DFT results

transition-state theory on HSE06-D3(BJ)//r²SCAN+rVV10 run on clean Si(001)-(2×1), reaction Sn (adatom) + Si (top layer) → Sn (top layer) + Si (adatom) (an adatom's exchange into the top layer), slab model with a 2.36 nm² lateral cell (remark: not checked against measurements; a bare dimer is flat rather than buckled in some state; a structure isn't fully relaxed; its electronic state is in doubt) finished: log10 of the rate constant of crossing the barrier in s⁻¹ (400 °C) = 2.8, log10 of the rate constant of crossing the barrier in s⁻¹ (600 °C) = 5.1, log10 of the rate constant of crossing the barrier in s⁻¹ (800 °C) = 6.6, log10 of the rate constant of crossing the barrier in s⁻¹ (1000 °C) = 7.6
transition-state theory on ωB97M-V//r²SCAN+rVV10 run on α-cristobalite SiO2(101) with 4.9 single silanols per nm², reaction O-WF5* + BEt3 → O-WEtF4* + BEt2F (ligand swap with a co-reactant; following O-H* + WF6 → O-WF5* + HF; the grafted W is bonded to one O of the surface), 1.63 nm² cell (remark: not checked against measurements) finished: log10 of the rate constant of crossing the barrier in s⁻¹ (from the adsorbed state, 100 °C) = -7.0, log10 of the rate constant of crossing the barrier in s⁻¹ (from the adsorbed state, 200 °C) = -3.2, log10 of the rate constant of crossing the barrier in s⁻¹ (from the adsorbed state, 300 °C) = -0.7, log10 of the rate constant of crossing the barrier in s⁻¹ (from the adsorbed state, 400 °C) = 1.0